Formula	Space group	Case	Method	DOS within ~0.4 eV of E_F [states/eV per atom]
Sc2Ga2Al	P4/mbm	neutral Al vacancy, 30-atom cell	HISS	0.363